When AgGaZn in #156 is calculated with PET-MAD-S 1.6 (machine-learned potential), the shear modulus (Hill average) is 14.24 GPa, the Young's modulus (Hill average) is 40.28 GPa, the elastic constant C11 is 89.56 GPa, the elastic constant C12 is 71.31 GPa, the elastic constant C13 is 66.07 GPa and the elastic constant C33 is 128.6 GPa.